DFT results

T-phase (P42/nmc) ZrO2 (001) film with 6 layers of metal ions and vacuum on both sides, 2 O removed from each face of the 26 Å² slab cell with 2 F added for each one, indexed using cell edges of 3.6, 3.6 and 5.2 Å
functional: r2SCAN+rVV10
remark: not checked against measurements; it may have no barrier to the lower form; only metastable
mean cation–anion bond length in cation layer 1 (numbered from the higher-vacuum-level side): 2.091 Å
mean cation–anion bond length in cation layer 2 (numbered from the higher-vacuum-level side): 2.174 Å
mean cation–anion bond length in cation layer 3 (numbered from the higher-vacuum-level side): 2.161 Å
mean cation–anion bond length in cation layer 4 (numbered from the higher-vacuum-level side): 2.178 Å
mean cation–anion bond length in cation layer 5 (numbered from the higher-vacuum-level side): 2.162 Å
mean cation–anion bond length in cation layer 6 (numbered from the higher-vacuum-level side): 2.091 Å